When monolayer CuAlP2S6 in the CuInP2S6 structure (fixed-lattice homogeneous switching) is calculated with HSE06 on r2SCAN+rVV10 geometries (remark: not checked against measurements; not at this method's own saddle), the switching barrier is 146.66 meV per 10-atom cell.